First-principles data

Q: What does DFT-r2SCAN give for a Sn_Si-V_O pair in alpha-quartz silicon(IV) oxide (net charge +2 e) (remark: such values missed their lab check; an unsure alignment)?
A: The O 1s binding energy shift relative to defect-free bulk in the initial-state approximation (single atom 4.9 Å from the defect centre) is 2.61 eV, the O 1s binding energy shift relative to defect-free bulk in the initial-state approximation (single atom 5.2 Å from the defect centre) is 1.58 eV, the initial-state ΔE_B(Si 2p), defective minus perfect crystal, for a single atom 5.8 Å from the defect centre (lower signed value of 2 site types there) is 2.08 eV, the initial-state Si 2p core-level binding energy shift relative to the pristine crystal for an atom 5.8 Å from the defect center (higher value of 2 inequivalent site types at that distance) is 2.21 eV, the Si 2p binding energy shift relative to defect-free bulk in the initial-state approximation (single atom 5.9 Å from the defect centre) is 1.84 eV and the O 1s binding energy shift relative to defect-free bulk in the initial-state approximation (single atom 7.2 Å from the defect centre) is 1.81 eV.